DFT results

The O_i–Ti_Hf center in monoclinic HfO2 (charge -1, spin 1/2, about C1 symmetry, nucleus: O with 3 Hf at 2.04 to 2.15 Å, 2.53 Å from the atom with the most spin) was studied in HSE06 hybrid DFT (remark: this charge is never the stable one), where its ¹⁷O Fermi contact term equals -7.64 MHz, its anisotropic part b of the ¹⁷O hyperfine interaction (A∥ = a_iso + 2b) equals -5.72 MHz, its ¹⁷O quadrupolar coupling constant CQ equals 1.03 MHz, its η equals 0.82, its net unpaired spin inside the atomic Voronoi polyhedron equals 0.031 electrons and its l = 0 projected spin population in the atom's PAW sphere equals 0.001 electrons. The reaction O-SiH3* + OH → O-SiH2* + H2O (hydrogen abstraction by a radical; following O-H* + SiH3(NiPr2) → O-SiH3* + HNiPr2; the grafted Si is bonded to one O of the surface) on α-cristobalite SiO2(101) with 4.9 single silanols per nm² (1.63 nm² cell) was studied in rev-vdW-DF2//r²SCAN+rVV10 (remark: not checked against measurements; no saddle was found), where its overall ΔE‡ including the desorption step (greatest rise from any state to any that follows it) equals 0.59 eV.